Computed values

Q: What does r²SCAN give for RhNaCs$_{2}$Cl$_{6}$ in P$\bar{3}$m1, no. 164?
A: The directional harmonic mean hole mass ⟨1/m$_{h}$*⟩⁻¹ is 4.011 m0.

Task: estimate the LDA result for SnIn$_{2}$Cl$_{2}$Br$_{2}$ in C2/m, no. 12 (remark: doubtful).
Answer: directional harmonic mean hole mass ⟨1/m$_{h}$*⟩⁻¹ 0.715 m0